Simulation summary

Within HSE06, Sc2Au (I4/mmm) is found to have a theoretical E$_{g}$ of 0.00 eV.